Simulation summary

| crystal | space group | method | result |
|---|---|---|---|
| Be24Mg6Se25S5 | Pm | r2SCAN+rVV10, harmonic | highest phonon at Γ without the LO shift by r2SCAN 616 cm⁻¹; lowest optical phonon at Γ (negative if imaginary) by r2SCAN 18 cm⁻¹; mean phonon frequency by r2SCAN 305 cm⁻¹; zero-point energy by r2SCAN 56.8 meV per atom; ratio of the lowest phonon gap's upper edge to its lower (1 if there is no gap) by r2SCAN 1.02; top of the phonon spectrum by r2SCAN 618 cm⁻¹ |
| Mn9CoZn2N12 | P3m1 | r2SCAN, harmonic | highest phonon at Γ without the LO shift by r2SCAN 578 cm⁻¹; most imaginary phonon (negative, or 0 if there is none) by r2SCAN -106 cm⁻¹; lowest optical phonon at Γ (negative if imaginary) by r2SCAN 94 cm⁻¹; top of the phonon spectrum by r2SCAN 591 cm⁻¹; lowest phonon among the waves that double the cell (negative if imaginary) by r2SCAN -106 cm⁻¹ |
| lithiated spinel TiLiO2 | - | r2SCAN, harmonic | highest phonon at Γ without the LO shift by r2SCAN 607 cm⁻¹; most imaginary phonon (negative, or 0 if there is none) by r2SCAN -177 cm⁻¹; lowest optical phonon at Γ (negative if imaginary) by r2SCAN 59 cm⁻¹; top of the phonon spectrum by r2SCAN 647 cm⁻¹; lowest phonon among the waves that double the cell (negative if imaginary) by r2SCAN -177 cm⁻¹ |